Calculated properties

| Crystal | Symmetry | Case | Functional | Remark | Result |
|---|---|---|---|---|---|
| diamond cubic Si | Fd3̄m, cubic | substitutional boron next to substitutional platinum, lowest-energy configuration for each charge state | DD-r2SCAN | - | charge-state transition level (0/1-) referenced to the VBM 0.73 eV; dε(0/-1)/dP, referenced to the VBM -8 meV/GPa; pressure coefficient of the (0/-1) transition level relative to the conduction band, as depth below the CBM -9 meV/GPa |
| hafnon (HfSiO₄) | - | iron incorporated on the silicon sublattice | r2SCAN with HSE06 band edges | less sure for a partly filled d or f shell; the host's gap may be too narrow; this method missed its lab check | charge-state transition level (1-/2-) referenced to the VBM 5.34 eV; charge-state transition level (1-/2-) under the CBM 1.91 eV |
| zinc-blende AlAs | F-43m | Si on Al's site next to a vacancy of As, in its lowest form at each charge | r2SCAN | the pair may not be bound; not checked against measurements | charge-state transition level (2+/0) referenced to the VBM 0.70 eV; dε(+2/0)/dP, referenced to the VBM -68 meV/GPa; pressure coefficient of the (+2/0) transition level relative to the conduction band, as depth below the CBM 49 meV/GPa |
| rhombohedral perovskite LaAlO₃ | - | vacant aluminum site, net spin moment: 0 μB for charge -1, 1 μB for charge -2 | HISS | one charge is never the lowest (negative U); this method missed its lab check | charge-state transition level (1-/2-) referenced to the VBM 1.79 eV; charge-state transition level (1-/2-) under the CBM 4.37 eV |
| an extra Mo atom in amorphous Sc2O3 | - | mean over cells' lowest sites | HSE06 on r2SCAN geometries | not checked against measurements; a learned potential made the glass | charge-state transition level (6+/5+) referenced to the VBM 1.61 eV; charge-state transition level (5+/4+) referenced to the VBM 2.30 eV; charge-state transition level (4+/3+) referenced to the VBM 3.20 eV; charge-state transition level (3+/0) referenced to the VBM 4.44 eV |
| alpha-quartz SiO₂ | - | zirconium incorporated on the silicon sublattice next to a lithium interstitial defect, lowest-energy configuration for each charge state | r2SCAN | not checked against measurements | charge-state transition level (1+/0) referenced to the VBM 5.28 eV; dε(+1/0)/dP, referenced to the VBM 124 meV/GPa; pressure coefficient of the (+1/0) transition level relative to the conduction band, as depth below the CBM -31 meV/GPa |
| ordered Ga₀.₂₅Al₀.₇₅P | P4̄3m, cubic | chromium incorporated on the aluminum sublattice, ordered alloy | r2SCAN with HSE06 band edges | less sure for a partly filled d or f shell; a charge may not be stable; this method missed its lab check | charge-state transition level (1-/2-) referenced to the VBM 2.28 eV; charge-state transition level (1-/2-) under the CBM 0.03 eV |
| beta-Si₃N₄ | - | carbon incorporated on the silicon sublattice next to carbon incorporated on the silicon sublattice, N↑ − N↓ equivalent to 0 μB at q = 0 and 1 μB at q = -1, higher-lying local minimum at q = -1 | DD-r2SCAN | one charge is never the lowest (negative U); the pair isn't bound at some charges | charge-state transition level (0/1-) referenced to the VBM 4.23 eV; charge-state transition level (0/1-) under the CBM 2.72 eV |
| zinc-blende GaAs | F4̄3m, cubic | magnesium incorporated on the gallium sublattice next to oxygen incorporated on the arsenic sublattice, lowest-energy configuration for each charge state | HSE06 | - | charge-state transition level (0/1-) referenced to the VBM 1.23 eV; dε(0/-1)/dP, referenced to the VBM -15 meV/GPa; pressure coefficient of the (0/-1) transition level relative to the conduction band, as depth below the CBM 133 meV/GPa |
| cubic Sc₂O₃ | - | aluminum incorporated on the scandium sublattice next to zirconium incorporated on the scandium sublattice, lowest-energy configuration for each charge state | DD-r2SCAN | not checked against measurements | charge-state transition level (0/1-) referenced to the VBM 5.82 eV; dε(0/-1)/dP, referenced to the VBM 17 meV/GPa; pressure coefficient of the (0/-1) transition level relative to the conduction band, as depth below the CBM -9 meV/GPa |
| 4H-SiC | - | gallium incorporated on the silicon sublattice next to a hydrogen interstitial defect, quasi-cubic Si site, spin moment 1 μB in charge state -1 and 0 μB in charge state -2 | HSE06 | one charge is never the lowest (negative U); the pair isn't bound at some charges | charge-state transition level (1-/2-) referenced to the VBM 1.63 eV; charge-state transition level (1-/2-) under the CBM 1.51 eV |
| rutile TiO2 | P42/mnm | Os on Ti's site, net spin 1 μB at charge -1 and 0 μB at charge -2 | DD-r2SCAN | the spin is unsure; depends on the cell's size | charge-state transition level (1-/2-) referenced to the VBM 3.07 eV; charge-state transition level (1-/2-) under the CBM 0.41 eV |
| wurtzite AlN | P6₃mc, hexagonal | carbon incorporated on the nitrogen sublattice next to a vacant aluminum site, N↑ − N↓ equivalent to 1 μB at q = +1 and 0 μB at q = 0, higher-lying local minimum at q = +1 | HSE06 | it has rearranged away from the named sites; one charge is never the lowest (negative U); the same atoms are lower as another defect | charge-state transition level (1+/0) referenced to the VBM 2.01 eV; charge-state transition level (1+/0) under the CBM 3.58 eV |
| cubic Y₂O₃ | Ia3̄, cubic | vacant yttrium site, Y site with 6 O ligands, mean bond length 2.28 Å, net spin moment 1 μB when the charge is 0 and 0 μB when it is -1 | HISS | one charge is never the lowest (negative U); this method missed its lab check | charge-state transition level (0/1-) referenced to the VBM 2.55 eV; charge-state transition level (0/1-) under the CBM 3.87 eV |
| wurtzite BeO | P6₃mc, hexagonal | potassium interstitial defect | r2SCAN with HSE06 band edges | a lower state may be missing; the carriers may be the host's own; the host's gap may be too narrow; the carriers probably lie mostly on the host's atoms | charge-state transition level (1+/0) referenced to the VBM 7.04 eV; charge-state transition level (1+/0) under the CBM 2.52 eV |
| Al7 B1 N8 | Cm, monoclinic | iron interstitial defect, ordered alloy | HSE06 | a lower state may be missing; less sure for a partly filled d or f shell; a charge may not be stable; the host's gap may be too narrow; this method missed its lab check | charge-state transition level (0/1-) referenced to the VBM 4.14 eV; charge-state transition level (0/1-) under the CBM 0.91 eV; charge-state transition level (1-/2-) referenced to the VBM 4.31 eV; charge-state transition level (1-/2-) under the CBM 0.73 eV |